DFT results

With ωB97X-D3(BJ), we obtain for the insertion channel of the gas-phase SiH₂ + IrH(CO)₄ reaction leading to Ir(SiH₃)(CO)₄ a partial charge on the product's iridium atom (Hirshfeld scheme) of -0.03 e and a partial charge on the product's silicon atom (Hirshfeld scheme) of 0.16 e. Calculations on the gas-phase oxidative addition Ir(EtCp) + NH3 → IrH(EtCp)(NH2) with ωB97X-D3(BJ) yield a partial charge on the product's iridium atom (Hirshfeld scheme) of 0.11 e. With ωB97X-D3(BJ), we obtain for IrH(CO)₃ + HCl → IrH₂Cl(CO)₃ (gas phase, oxidative addition) a partial charge on the product's iridium atom (Hirshfeld scheme) of 0.06 e. With ωB97X-D3(BJ), we obtain for the gas-phase oxidative addition Ir(C2H4)Cp + SiH2Cl2 → Ir(SiH2Cl)(C2H4)CpCl a partial charge on the product's iridium atom (Hirshfeld scheme) of 0.17 e. With ωB97X-D3(BJ), we obtain for the gas-phase oxidative addition Ir(acac)(cod) + HI → IrH(acac)(cod)I (acac: acetylacetonate, cod: 1,5-cyclooctadiene) a partial charge on the product's iridium atom (Hirshfeld scheme) of 0.27 e. Calculations on the gas-phase oxidative addition IrCp(CO) + SiH2Cl2 → IrH(SiHCl2)Cp(CO) with ωB97X-D3(BJ) yield a partial charge on the product's iridium atom (Hirshfeld scheme) of 0.06 e. With ωB97X-D3(BJ), we obtain for Ir(CH₂CHCH₂)(CO)₂ + SiH₂Cl₂ → Ir(CH₂CHCH₂)(SiH₂Cl)Cl(CO)₂ (gas phase, oxidative addition) a partial charge on the product's iridium atom (Hirshfeld scheme) of 0.12 e. Calculations on the gas-phase oxidative addition Ir(CH2CHCH2)(CO)2 + Si2H6 → Ir(CH2CHCH2)(SiH3)2(CO)2 with ωB97X-D3(BJ) yield a partial charge on the product's iridium atom (Hirshfeld scheme) of 0.03 e.